Simulation summary

[DFT-LDA] an antiparallel bilayer of ZrSe2 in AbC AcB stacking, under a vertical pressure of 8 GPa, sites lettered from the bottom, anions in capitals (remark: not checked against measurements): spacing of the atomic planes bounding the van der Waals gap = 2.465 Å, ΔV (top vacuum − bottom vacuum) = 108.4 mV, rigid-layer shear mode frequency = 28.2 cm⁻¹, layer-breathing phonon frequency with the layers treated as rigid = 69.4 cm⁻¹, average electrostatic potential at the top-layer atoms relative to the bottom-layer atoms = 76.6 mV